DFT results

Our DFT code (r2SCAN) predicts that Be-doped (10^16.6 cm⁻³) GaP alloyed with 30% GaAs and grown at 750 °C with an anion share of 0.4 (remark: an upper limit) has a log10 of the compensating charge per cm³ of 12.
DFT-r2SCAN gives a (10-10)-oriented surface of Al3 Ir1 La3 Ni2 (P-62m) (spin-unpolarized) a work function of 2.49 eV.
r2SCAN+rVV10 predicts that Au3 In2 (P-3m1) has a formation energy of -0.20 eV/atom.
DFT-r2SCAN predicts that Gd1 In1 Pt2 (P63/mmc) has a formation energy of -1.03 eV/atom.
DFT-r2SCAN gives TcPd9As (Pmmm) a formation energy of -0.12 eV/atom.
DFT-r2SCAN gives ordered Hf0.5Ti0.5N (Pmmn) a density of 9.92 g/cm³, an energy above competing phases of 35 meV/atom, a cohesive energy of 7.05 eV/atom and a states at Fermi level of 0.35 per eV per atom.
DFT-r2SCAN predicts that beta-PbTeO3 has a density of 7.36 g/cm³, an energy above competing phases of -10 meV/atom and a cohesive energy of 3.94 eV/atom. When PbTeO3 (matthiasweilite, triclinic, P-1) is measured, the density is 7.314 g/cm³ (X-ray density).
DFT-HSE06 gives Ga1 H2 K1 (Pnma) a computed band gap of 2.29 eV.
r2SCAN+rVV10 predicts that a (110)-oriented surface of B2 Ir1 (Pmmn) has a work function of 4.72 eV.
r2SCAN+rVV10 predicts that a (0001)-oriented surface of shandite-type Pd3Tl2S2 has a work function of 4.62 eV.
VASP (PBEsol) predicts that CuInSe2 containing 10^18 Zn atoms/cm³, grown at 600 °C, anion richness 1 (0 = anion-poor, 1 = anion-rich) and copper share 1 has a log10 of the holes per cm³ of 20.86, an acceptor level of 0.0386 eV, a log10 of the compensating charge per cm³ of 19.6 and a supersaturation of -0.628 eV.
the study of a defect (r2SCAN+rVV10, against HSE06's band edges) predicts that interstitial H in Na2Po (Fm-3m) has a defect's formation energy in mid-gap, under the growth that favours it of 1.81 eV.
PET-MAD corrected by r2SCAN, by classical dynamics predicts that Ag1 K1 Lu2 S4 (R3m) (element: Ag, temperature: 600, vacancies: 0) has a log tracer diffusion coefficient of Ag (or its upper limit) at 600 K in the perfect crystal of -4.64 log₁₀ of cm²/s, a log10 of Ag's ionic conductivity (or its upper limit) at 600 K in the perfect crystal, in dynamics under a potential corrected by DFT of -0.22 S/cm and an activation energy of Ag's diffusion in the perfect crystal, in dynamics under a potential corrected by DFT of 0.14 eV.
DFT-r2SCAN gives Cu1 Li2 Sn1 (F-43m) a net magnetic moment of 0.00 μB/atom.
r2SCAN+rVV10 predicts that Na2PtC2 (P-3m1) has a lowest optical vibration at Γ of 96 cm⁻¹ and a highest vibration at Γ, with the longitudinal shift of 1858 cm⁻¹.
DFT-r2SCAN gives zircon-type YPO4 a formation energy of -3.30 eV/atom.
VASP (PBEsol, Makov-Payne) gives the C point defect in the Al22Ga22B4N48 host a (+/−) depth of 0.266 eV and a correlation energy U of 0.408 eV.
r2SCAN+rVV10 gives Cs1 Ga1 Pt5 Sb2 (P4/mmm) a density of 11.96 g/cm³, a cohesive energy of 4.97 eV/atom and a states at Fermi level of 0.23 per eV per atom.
DFT-PBEsol predicts that Ba1 Cd1 Ge1 S4 (Ama2) has a formation energy of -1.04 eV/atom.
DFT-r2SCAN gives Hf1 N2 S2 Tb2 (R3m) a formation energy of -2.10 eV/atom.
HSE (33% exact exchange) defect energies in mass action gives sodium-doped SnS with a dopant concentration of 10^18.5 cm⁻³, grown at 280 °C and anion share 1 (remark: an upper limit) a log10 of the compensating charge per cm³ of 12.
a fit to the RPA's screening (on r2SCAN's bands) gives B3 Cl3 K1 (R-3) an inverse range of the screening of 1.24 Å⁻¹.
DFT-r2SCAN gives Ag1 In1 Mg2 Te4 (Pmn21) a net magnetic moment of 0.00 μB/atom.
r2SCAN+rVV10, averaged at 300 K gives Cl6 Rb2 Si1 (Fm-3m) a mean hole mass of 2.12 mₑ.